Within HSE06, Ga4SnAs2Se [I-42m] is found to have a calculated energy gap of 0.95 eV. Within HSE06, MgCd₂Te₃ [No. 44] is found to have a calculated energy gap of 2.07 eV. Li₂Sn₂Se₃ [No. 12] was studied in r2SCAN, where its calculated energy gap equals 0.41 eV. ScAl₂CON [No. 166] was studied in HSE06, where its calculated energy gap equals 1.10 eV. Pb₂Bi₂Se₅ [No. 164] was studied in HSE06 (remark: without spin-orbit coupling), where its calculated energy gap equals 0.74 eV. Within HSE06, Pb₂O₃ [No. 14] is found to have a calculated energy gap of 2.07 eV. LaYO3 [R3c] was studied in DD-r²SCANH with spin-orbit coupling, where its calculated energy gap equals 6.74 eV. Mn₂InCr₃Se₈ [No. 166] was studied in r2SCAN, where its calculated energy gap equals 0.46 eV. CuSbS₃ [No. 14] was studied in HSE06, where its calculated energy gap equals 1.74 eV. Within HSE06, BaTi₅O₁₁ [No. 14] is found to have a calculated energy gap of 4.29 eV. In₂Si₂O₇ [No. 12] (start: r²SCAN) was studied in GW (G0W0@r²SCAN), where its calculated energy gap equals 5.71 eV. Within HSEsol, Y₂ZrO₅ [No. 14] is found to have a calculated energy gap of 5.56 eV.